monoclinic HfO$_{2}$, nitrogen interstitial adjacent to a niobium dopant on a hafnium site, charge -1, spin 1/2, about C1 symmetry, nucleus: Hf with 7 O at 2.05 to 2.24 Å, 4.09 Å from the atom with the most spin / DD-PBE0 on HSE06 geometries (remark: this charge is never the stable one) / spin density integrated over the atom's Voronoi cell 0.003 electrons
4H-SiC [P6$_{3}$mc, no. 186], ruthenium interstitial, 4H polytype, charge -1, spin 1/2, about C1 symmetry, nucleus: Si with 4 C at 1.76 to 1.90 Å, 3.81 Å from the atom with the most spin / HSE06 / spin density integrated over the atom's Voronoi cell 0.008 electrons / PAW-sphere s spin population of the atom 0.004 electrons / p contribution to the site's PAW-sphere spin magnetisation 0.005 electrons / d-projected spin magnetization within the atom's PAW sphere 0.001 electrons